TaC in Fm-3m, randomly placed Cl atoms on C sites, 2.9 per 100 lattice sites, or 6% of the C sites, atoms at rest, averaged over directions by PBEsol + Kubo-Greenwood (remark: not checked against measurements) → ρ_res 43.0 micro-ohm cm, residual resistivity per unit defect concentration 15 μΩ cm per % of sites
Si2W in I4/mmm, No. 139, random substitution of silicon by germanium, 12.2 per 100 lattice sites, or 18% of the Si sites, atoms at rest, averaged over directions by LDA + Kubo-Greenwood on PBEsol geometries (remark: not checked against measurements; the extrapolation to zero broadening is over 20% unsure; the cells have too few levels near the Fermi level for a sure extrapolation; unreliable and perhaps mostly an artifact, as the method gives even the perfect crystal a sizable resistivity; the host has few or slow carriers, so it may be off severalfold) → ρ_res 3.1 micro-ohm cm, residual resistivity per unit defect concentration 0.25 μΩ cm per % of sites
NZr in Fm-3m, No. 225, vacancies created by randomly removing N atoms, 12.0 per 100 lattice sites, or 24% of the N sites, atoms at rest, averaged over directions by r²SCAN + Kubo-Greenwood on PBEsol geometries (remark: not checked against measurements) → ρ_res 138 micro-ohm cm, residual resistivity per unit defect concentration 11 μΩ cm per % of sites
Pd2Si in P-62m, No. 189, vacancies created by randomly removing Si atoms, 12.2 per 100 lattice sites, or 37% of the Si sites, atoms at rest, averaged over directions by PBEsol + Kubo-Greenwood (remark: not checked against measurements; part may come from the host's own distortion; the lattice partly rebuilt itself on relaxing; a cell changed shape, which a film might not allow) → ρ_res 92.5 micro-ohm cm, residual resistivity per unit defect concentration 7.6 μΩ cm per % of sites